First-principles data

When H absorbed interstitially just under the (111) surface of Ir (weakest-bound of 6 H_ads per cell (10.3 nm⁻²) taken to its lowest-energy H_sub site ≤ 2.15 Å deep, the rest remaining H_ads) is calculated with BEEF-vdW on rescaled rev-vdW-DF2 geometries (remark: the same calculation in rev-vdW-DF2 missed its lab check on pure metals; metastable, as a structure with another adatom moved lies lower), the energy relative to adsorbed H is 1.37 eV.